First-principles data

formula  space group  system  theory  result
Sc2Ge2S5  P-3m1  nanosheet, 1-layer-thick film  rev-vdW-DF2  mean nearest-neighbour distance 2.597 Å; z_max − z_min of the atomic positions 12.14 Å; lattice parameter along the a axis 3.762 Å
PbSnS2  Amm2  nanosheet, 1-layer-thick film  r²SCAN+rVV10  mean nearest-neighbour distance 2.598 Å; z_max − z_min of the atomic positions 2.906 Å; lattice parameter along the a axis 4.132 Å
TaMo3Se5S3  -  nanosheet  PBEsol  mean nearest-neighbour distance 2.452 Å; z_max − z_min of the atomic positions 3.430 Å; lattice parameter along the a axis 6.528 Å; unit-cell parameter b 6.530 Å; average nearest-neighbor distance around Mo (CN = 6) 2.478 Å; average nearest-neighbor distance around Ta (CN = 6) 2.513 Å
Ba2BiTaO6  C2/m  (010) surface, 6.1 Å film  r2SCAN  mean nearest-neighbour distance 2.105 Å; height difference between the highest and lowest nuclei in the film 4.915 Å; minimum distance between any two atoms 1.843 Å
(010) HfWO4 surface  Cmmm  10.5 Å thick  PBE  mean nearest-neighbour distance 1.998 Å; height difference between the highest and lowest nuclei in the film 9.528 Å; minimum distance between any two atoms 1.912 Å
Li2CaGeO4 (lithium calcium germanate)  I-42m  (100) face, 10.3 Å thick  PBEsol  mean nearest-neighbour distance 1.873 Å; height difference between the highest and lowest nuclei in the film 9.620 Å; minimum distance between any two atoms 1.742 Å
(100) GeSiO4 surface  Pmn21  8.4 Å thick  PBEsol  mean nearest-neighbour distance 1.754 Å; height difference between the highest and lowest nuclei in the film 7.552 Å; minimum distance between any two atoms 1.660 Å
CoNiGe2  Pmc21  (010) surface, 5.9 Å film  r2SCAN  mean nearest-neighbour distance 2.281 Å; height difference between the highest and lowest nuclei in the film 4.482 Å; minimum distance between any two atoms 2.263 Å